Formula & System & Functional & Remark & Ionization energy at the positive polar face [eV] & Ionization potential (IP) of the negative polar face [eV] & Electron affinity of the positive polar surface [eV] & Electron affinity of the negative polar surface [eV] & Calculated band gap (counting any surface states) [eV] \\
\hline
a free-standing (011) film of 8 cation layers cut from polar orthorhombic (Pca21) HfO2 & polar axis c, with 3 × (O added as a peroxide) on each face per 37 Å² cell & one-shot HSE06 on r2SCAN+rVV10 orbitals and geometries & not checked against measurements; the k-mesh can miss a band edge & 7.49 & 8.74 & 3.14 & 4.38 & 4.36 \\